Calculated properties

rock salt Al0.75Sc0.25N with In on 4.17% of the cation sites, stress-free, one quasi-random Al34Sc12In2N48 cell by LDA (remark: the same calculation in r2SCAN+rVV10 missed its lab check) => energy above the wurtzite phase 100.1 meV per formula unit
rock salt-type AlN:Zn,V (8.33% Zn, 4.17% V, relative to all cations), zero stress, one Al₄₂Zn₄V₂N₄₈ special quasirandom structure (SQS) by PBEsol (remark: the same calculation in r2SCAN+rVV10 missed its lab check) => energy above the wurtzite phase 259.8 meV per formula unit
layered hexagonal (held flat) GaN with Mg on 25% of the cation sites and Ta on 12.5% of the cation sites, stress-free, one quasi-random Ga30Mg12Ta6N48 cell by r2SCAN (remark: not checked against measurements) => energy above the wurtzite phase 222.2 meV per formula unit
h-BN-like ZnO with 16.7% Cd substitution on the cation sublattice, layers constrained to be planar, zero stress, one Zn₄₀Cd₈O₄₈ special quasirandom structure (SQS) by r²SCAN+rVV10 (remark: not checked against measurements) => energy above the wurtzite phase 102.0 meV per formula unit
sphalerite-type AlN with Ga occupying 66.7% of the cation sublattice, zero stress, one Ga₃₂Al₁₆N₄₈ special quasirandom structure (SQS) by r²SCAN+rVV10 (remark: not checked against measurements) => energy above the wurtzite phase 19.9 meV per formula unit
h-BN-like GaN with 25% Lu substitution on the cation sublattice, layers constrained to be planar, zero stress, one Ga₃₆Lu₁₂N₄₈ special quasirandom structure (SQS) by r2SCAN (remark: not checked against measurements) => energy above the wurtzite phase 306.7 meV per formula unit
layered hexagonal (held flat) AlN with Ca on 12.5% of the cation sites and Ge on 12.5% of the cation sites, stress-free, one quasi-random Al36Ca6Ge6N48 cell by r²SCAN+rVV10 (remark: not checked against measurements) => energy above the wurtzite phase 270.3 meV per formula unit
layered hexagonal (held flat) GaN with Ca on 25% of the cation sites and Ta on 12.5% of the cation sites, stress-free, one quasi-random Ga30Ca12Ta6N48 cell by LDA (remark: not checked against measurements) => energy above the wurtzite phase 187.0 meV per formula unit
sphalerite-type Ga₀.₇₅Sc₀.₂₅N with Al occupying 33.3% of the cation sublattice, zero stress, one Ga₂₀Al₁₆Sc₁₂N₄₈ special quasirandom structure (SQS) by PBEsol (remark: not checked against measurements) => energy above the wurtzite phase 59.2 meV per formula unit
layered hexagonal (held flat) Al0.67Sc0.33N with Ge on 6.25% of the cation sites and compensating vacancies on 2.08% of the cation sites, stress-free, one quasi-random Al28Sc16Ge3N48 cell by PBEsol (remark: not checked against measurements) => energy above the wurtzite phase 65.1 meV per formula unit
h-BN-like AlN with 6.25% B substitution on the cation sublattice, layers constrained to be planar, zero stress, one Al₄₅B₃N₄₈ special quasirandom structure (SQS) by LDA (remark: not checked against measurements) => energy above the wurtzite phase 236.4 meV per formula unit
h-BN-like Al₀.₆₇Sc₀.₃₃N with 2.08% In substitution on the cation sublattice, layers constrained to be planar, zero stress, one Al₃₁Sc₁₆InN₄₈ special quasirandom structure (SQS) by r²SCAN+rVV10 (remark: not checked against measurements) => energy above the wurtzite phase 78.4 meV per formula unit
rock salt Al0.75Sc0.25N with Zn on 12.5% of the cation sites and compensating vacancies on 4.17% of the N sites, stress-free, one quasi-random Al30Sc12Zn6N46 cell by r²SCAN+rVV10 (remark: this method missed its lab check) => energy above the wurtzite phase 109.2 meV per formula unit
rock salt-type GaN:Zn,Ti (8.33% Zn, 8.33% Ti, relative to all cations), zero stress, one Ga₄₀Zn₄Ti₄N₄₈ special quasirandom structure (SQS) by r2SCAN (remark: the same calculation in r2SCAN+rVV10 missed its lab check) => energy above the wurtzite phase 771.1 meV per formula unit
h-BN-like ZnO with 16.7% Mg substitution on the cation sublattice, layers constrained to be planar, zero stress, one Zn₄₀Mg₈O₄₈ special quasirandom structure (SQS) by PBEsol (remark: not checked against measurements) => energy above the wurtzite phase 89.6 meV per formula unit
layered hexagonal (held flat) AlN with In on 8.33% of the cation sites, with the dopants filling whole columns along c, stress-free, Al44In4N48 cell by r²SCAN+rVV10 (remark: not checked against measurements) => energy above the wurtzite phase 289.5 meV per formula unit
rock salt-type AlN:Mg,Hf (16.7% Mg, 16.7% Hf, relative to all cations), zero stress, one Al₃₂Mg₈Hf₈N₄₈ special quasirandom structure (SQS) by r2SCAN (remark: the same calculation in r2SCAN+rVV10 missed its lab check) => energy above the wurtzite phase 161.0 meV per formula unit
sphalerite-type Al₀.₈₃Sc₀.₁₇N with Lu occupying 12.5% of the cation sublattice, zero stress, one Al₃₄Sc₈Lu₆N₄₈ special quasirandom structure (SQS) by LDA (remark: not checked against measurements) => energy above the wurtzite phase 98.5 meV per formula unit
zinc blende GaN with In on 4.17% of the cation sites, stress-free, one quasi-random Ga46In2N48 cell by r2SCAN (remark: not checked against measurements) => energy above the wurtzite phase 14.3 meV per formula unit
sphalerite-type Al₀.₇₅Sc₀.₂₅N with Y occupying 4.17% of the cation sublattice, zero stress, one Al₃₄Sc₁₂Y₂N₄₈ special quasirandom structure (SQS) by HSE06 on r²SCAN+rVV10 geometries (remark: not checked against measurements) => energy above the wurtzite phase 118.5 meV per formula unit
rock salt-type AlN:Mg,Sn (4.17% Mg, 4.17% Sn, relative to all cations), zero stress, one Al₄₄Mg₂Sn₂N₄₈ special quasirandom structure (SQS) by r²SCAN+rVV10 (remark: this method missed its lab check) => energy above the wurtzite phase 317.5 meV per formula unit
rock salt-type AlN:Zn,Ti (8.33% Zn, 8.33% Ti, relative to all cations), zero stress, one Al₄₀Zn₄Ti₄N₄₈ special quasirandom structure (SQS) by HSE06 on r²SCAN+rVV10 geometries (remark: the same calculation in r2SCAN+rVV10 missed its lab check) => energy above the wurtzite phase 268.0 meV per formula unit
sphalerite-type AlN with Y occupying 50% of the cation sublattice, zero stress, one Al₂₄Y₂₄N₄₈ special quasirandom structure (SQS) by LDA (remark: not checked against measurements) => energy above the wurtzite phase 159.4 meV per formula unit
B3 (zinc blende) Al₀.₇₅Sc₀.₂₅N containing 18.8 at.% substitutional Ca (cation-site basis) and 6.25% compensating V_N (N-site basis), zero stress, one Al₂₇Sc₁₂Ca₉N₄₅ special quasirandom structure (SQS) by r²SCAN+rVV10 (remark: not checked against measurements) => energy above the wurtzite phase 102.3 meV per formula unit